When a Cu-for-Al substitution (Cu_Al) in delafossite AgAlO2 (R-3m) (1 out of 7) is calculated with r²SCAN, the total spin magnetic moment of the cell is 2 Bohr magnetons and the highest spin moment of any atom is 0.913 Bohr magnetons.